First-principles data

Formula, System, Functional, Remark, Defect charge state q at the Fermi level of the electrode [e], "Number of electrons donated to the metal gate by the defect, Bader partitioning", Bader effective charge of the H atom (negative = electrons gained) [e]
H_i in a supercell of a-HfO2 between TiN(111) electrode slabs with an added 5.2 O per nm², "8.9 Å from the electrode's outer plane at interface 1, in the amorphous HfO2, 8.6×10¹³ per cm²", LAK, one site in one model; the defect moves or rebonds away from this site, 0.00, 0.06, -0.62